{"compound": "Pr2Pd2O7", "space_group": "Fd-3m", "method": "the study of doping limits (r²SCAN, against HSE06's band edges)", "E_CBM − E_pin for n-type doping [eV]": -0.85, "p-type doping limit above the VBM [eV]": 0.19}
{"compound": "Mg2SeS", "space_group": "P-4m2", "method": "the study of doping limits (r²SCAN, against HSE06's band edges)", "E_CBM − E_pin for n-type doping [eV]": -0.762, "p-type doping limit above the VBM [eV]": 0.35}